C10H20MgO12 in P-1, at 0.5 GPa by r2SCAN (remark: doubtful) -> direction-averaged hole mass mh (harmonic mean) 4.141 m₀
NaBaLaBr6 in #143, under biaxial strain of +1% in the (0001) plane, other dimensions fixed by r²SCAN+D4 (remark: doubtful) -> direction-averaged hole mass mh (harmonic mean) 1.969 m₀
ordered AlP0.5As0.5 in #31, +2.4% [010] uniaxial strain, lateral dimensions fixed by mBJ -> direction-averaged hole mass mh (harmonic mean) 0.446 m₀
NaGeBiTe3 in #156, +1% axial strain in the [0001] direction by r2SCAN -> direction-averaged hole mass mh (harmonic mean) 0.458 m₀, strain energy Es 0.350 meV/atom, uniaxial stress (+ tensile, − compressive) 0.379 GPa